Calculated properties

1. PtSrBa(0001) surface (R-3m): r²SCAN+rVV10 vacuum work function 2.63 eV
2. ZrTaOs2 (Fm-3m), (331) surface: r²SCAN+rVV10 vacuum work function 3.91 eV